Simulation summary

6H-Ba4Ta2O9 (P6_3/m, No. 176) by HSE06 (remark: doubtful: it includes the strain energy of another functional's geometry) => formation energy -3.06 eV/atom
KIrSe2 (R-3m, No. 166) by HSE06 => calculated band gap 1.96 eV
NbCuSe2 (P63mc) by PBEsol => formation energy -0.63 eV/atom
ordered NbNiGe0.5Si0.5 (P4mm, No. 99), Ti dopant on a Nb site (TiNb) (next to 4 Ge, 4 Nb, 4 Ni and 1 Si), 1 of 8 replaced by optB88-vdW => substitution energy -0.42 eV
In2AlP3 (C222_1, No. 20), neutral P vacancy defect (VP) (next to 2 Al and 2 In), 24 atoms per supercell by r2SCAN => calculated widest gap near the Fermi level 0.677 eV, calculated gap between filled and empty levels 0.000 eV
Pt7Cu2 (P-31m, No. 162), Ag dopant on a Cu site (AgCu), 1 of 6 replaced by LDA => density of states within about 0.4 eV of the Fermi level 1.109 states/eV per atom
Li2CaAg2P2 (R-3m) by PET-OMat-S (machine-learned potential) => bulk modulus 56 GPa
CaSnS2 (P4/nmm), (101) surface, 7.6 Å film by HSE06 => calculated band gap 2.09 eV
MgAlB4 (P6/mmm, No. 191), Ag dopant on a Mg site (AgMg), 1 of 4 replaced by r2SCAN+D3(BJ) (remark: doubtful: it includes the strain energy of another functional's geometry) => substitution energy 2.33 eV
BeZn3SeTe3 (Cm) by HISS => electron effective mass 0.21 m_e
NbB2 (P6_3/mmc, No. 194) by r2SCAN => density of states within about 0.4 eV of the Fermi level 0.114 states/eV per atom
La2AgSi, (010) film, ~9 Å thick, indexed on the ordered crystal's axes by vdW-DF3-opt1 => work function 3.14 eV
LaNbSi3 (P63/mmc) by PET-MAD-S 1.6 (machine-learned potential) => shear modulus (Hill average) 73.58 GPa, Young's modulus (Hill average) 179.7 GPa, elastic constant C11 226.4 GPa, elastic constant C12 65.98 GPa, elastic constant C13 46.09 GPa, elastic constant C33 201.8 GPa
AuAgIn4 (P4/mmm, No. 123), neutral Au-on-In antisite defect (AuIn), 24 atoms per supercell by r2SCAN => density of states within about 0.4 eV of the Fermi level 0.349 states/eV per atom
TaMnNi6 (P4/mmm, No. 123) by PBEsol+SOC => density of states within about 0.4 eV of the Fermi level 0.608 states/eV per atom, largest spin moment on one atom 3.470 μB, largest orbital moment on one atom, in size 0.021 μB
Mg4Au2Zn (R-3m, No. 166), neutral Mg vacancy defect (VMg) (13-fold site), 28 atoms per supercell by HISS => density of states within about 0.4 eV of the Fermi level 0.288 states/eV per atom
KCuO2 (Cmcm, No. 63), (100) slab, 8.9 Å slab by HSE06 => electron affinity 2.40 eV
Ag7Au2 (C2/m, No. 12) by HSE06 => calculated band gap 0.00 eV
Ti3SiN2 (P6_3/mmc, No. 194), Al dopant on a Si site (AlSi), 1 of 8 replaced by r2SCAN => substitution energy -0.04 eV
ordered Cd0.4Zn0.6S0.8Se0.2 (Imm2, No. 44), (100) slab, 5.9 Å slab by r2SCAN => ionization potential 5.96 eV
MnSnSb2O8 (Cmmm, No. 65), (010) slab, 6.8 Å slab by r2SCAN (remark: not the ground state) => calculated band gap 0.00 eV
In2S (R-3m, No. 166), neutral interstitial In (In_i), In-rich limit, 24-atom supercell by PET-OMAD-S (machine-learned potential) => formation energy 0.80 eV
ordered Mg0.5Zn0.5Se (P3m1, No. 156), neutral Zn vacancy defect (VZn) (site 3 of 3), 36 atoms per supercell by PBEsol (remark: doubtful: the moment doesn't fit the electron count, so bands are partly filled on this k-mesh) => calculated widest gap near the Fermi level 1.418 eV, calculated gap between filled and empty levels 0.000 eV
Ti3NbMn4 (Pmmm, No. 47) by PET-OMat-S (machine-learned potential) => shear modulus (Hill average) 63.54 GPa, Young's modulus (Hill average) 169.7 GPa, Poisson's ratio (Hill average) 0.336
La2RhSn4 (Amm2, No. 38), (010) slab, 6.9 Å slab by PBEsol => mean distance to the nearest neighbour 2.861 Å, shortest distance between two atoms 2.536 Å
Gd2O3, (11-20) film, t ≈ 7 Å, outermost Gd atoms replaced with Sc by HSE06 => electron affinity 1.83 eV
Pd4As (P-421c), (001) surface, 11.3 Å film by r2SCAN+SOC => work function 4.72 eV
CuIn2Sb2 (P2_1/c, No. 14) by HISS+SOC => calculated band gap 0.00 eV
Hf4ZrTiN6 (P3, No. 143), neutral Ti-on-Hf antisite defect (TiHf) (site 1 of 2), relative to the pure elements, supercell of 36 atoms by r2SCAN => formation energy 0.27 eV
Cs2AgF4 (I4/mmm, No. 139), (001) slab, 14.4 Å slab by PBEsol => surface energy 0.12 J/m2
scheelite CeNbO4, (001) slab, 11.2 Å slab by SevenNet-l3i5 (machine-learned potential) => surface energy 0.64 J/m2
SrCu2As2 (P4/nmm, No. 129), (100) slab, 6.4 Å slab by HSE12s => density of states within about 0.2 eV of the Fermi level 0.391 states/eV per atom